Compound	Space group	System	Theory	Wavenumber below which vibrational modes carry 50% of the heat current [cm⁻¹]	Wavenumber below which vibrational modes carry 90% of the heat current [cm⁻¹]
cubic Al2Mn3O12Si3	No. 230	at a temperature of 600 K	r2SCAN+U	66	412